Crystal	Space group	Method	Wavelength (dip in reflectance) [nm]	Reflectance (dip in reflectance) [%]
intermetallic HfNi4Rh	F-43m, cubic	r2SCAN	580	58
intermetallic TiRh	Cmcm, orthorhombic	r2SCAN	520	49
intermetallic CrIrPt2	P4/mmm, tetragonal	r2SCAN	560	58
intermetallic TaPdZn2	P4/mmm, tetragonal	r2SCAN	450	40